First-principles data

crystal  case  method  remark  result
first intermediate in the aqueous oxidation of the Ga-P bond of Ga(OH)2(H2O)-PH2 (a cluster model of GaP) by HO2⁻  3 further explicit waters, etchant at 1 mol/L, multistep oxidation; at this point: with the bond whole and no new group other than water on the metal after the oxidant has split  ωB97M-V/SMD//B3LYP-D4  -  Ga(central)–P(leaving) Wiberg index 0.64; IAO-derived charge of the gallium center 1.16 e; q_IAO(leaving P) 0.83 e
second transition state in the aqueous oxidation of the Ga-P bond of Ga(OH)2(H2O)-PH2 (a cluster model of GaP) by H2O2 with H3O⁺  3 further explicit waters, etchant at 1 mol/L, its parts already together, multistep oxidation; at this point: H transfer  ωB97M-V/SMD//B3LYP-D4  -  Ga(central)–P(leaving) Wiberg index 0.74; IAO-derived charge of the gallium center 1.17 e; q_IAO(leaving P) 0.90 e
TS3 for Ga–P cleavage by HF in the GaP cluster model Ga(OH)2(H2O)-PH2 in aqueous solution  no further explicit waters, etchant at 1 mol/L, a path on which the metal first binds the new group; at this point: Ga-P breaks  ωB97M-V/SMD//B3LYP-D4  -  Ga(central)–P(leaving) Wiberg index 0.47; IAO-derived charge of the gallium center 1.27 e; q_IAO(leaving P) 0.24 e
the third transition state in the aqueous oxidation of the Ga-P bond of Ga(OH)2(H2O)-PH2 (a cluster model of GaP) by Cl2  3 further explicit waters, etchant at 1 mol/L, multistep oxidation; at this point: Ga-Cl forms and P-Cl breaks  ωB97M-V/SMD//B3LYP-D4  the vibrations don't confirm a saddle  Ga(central)–P(leaving) Wiberg index 0.62; IAO-derived charge of the gallium center 1.17 e; q_IAO(leaving P) 0.51 e; Wiberg bond index (WBI) for the incipient Ga–Cl bond 0.19